Computed values

v2-sregTM run on Hf3ZrPd2 (space group P4mm) finished: density of electronic states g(E) within roughly 0.4 eV on either side of the Fermi level = 0.696 states/eV per atom
MS-PBEl run on Ga2AlN2As (space group P3m1) (remark: doubtful: the cell isn't fully relaxed) finished: density of electronic states g(E) within roughly 0.4 eV on either side of the Fermi level = 0.112 states/eV per atom
hybrid DFT (HSE06) run on LaYRu2Co2B4 (space group C222) finished: density of electronic states g(E) within roughly 0.4 eV on either side of the Fermi level = 0.177 states/eV per atom, polycrystalline shear modulus in the Voigt-Reuss-Hill approximation = 75.87 GPa, modulus of elasticity (Hill average) = 191.4 GPa, frequency of the highest optical mode at Γ in the computed cell = 763.2 cm^-1, mixing enthalpy with respect to I-4m2 LaRuCoB2 and I-4m2 YRuCoB2 = 12.23 meV per atom, isotropic Poisson ratio (VRH) = 0.261
HSE03 run on Ti8CuAgZn2 (space group I4/mmm) finished: density of electronic states g(E) within roughly 0.4 eV on either side of the Fermi level = 0.553 states/eV per atom, mixing enthalpy with respect to P4/mmm Ti4AgZn and P4/mmm Ti4CuZn = 10.00 meV per atom